rhombohedral Nb2CN (R-3m), under uniaxial strain of +1.6% in the [0001] direction by DFT (PBE) => a 3.142 Å, cell parameter along the c axis 15.75 Å, ρ 7.838 g/cm^3, ⟨dNN⟩ 2.210 Å, minimum first-shell coordination distance d_min of Nb 2.181 Å, largest Nb–ligand distance in the first coordination shell 2.300 Å
tetragonal Ni9Al3C (P4/mmm), at a pressure of 6 GPa by MACE-MPA-0 (machine-learned potential) => volume 11 Å3/atom